First-principles data

trigonal SrC₃Br [P3̄m1], spin-orbit: if heavy
functional: r2SCAN
phonon contribution to the resistivity at T = 300 K along the best-conducting axis: 8.94 micro-ohm cm
ratio of the largest to the smallest principal resistivity: 537.67
Ziman resistivity ρe-ph at T = 77 K (r²SCAN plus SOC correction, if any): 2.29 micro-ohm cm
phonon-limited TCR at 300 K (r2SCAN, including any SOC correction): 0.478 % per K
electron transport relaxation time τtr at 300 K (Drude model, r2SCAN, incl. any SOC correction): 29.5 fs
ωp (r2SCAN + SOC correction, if any): 3.52 eV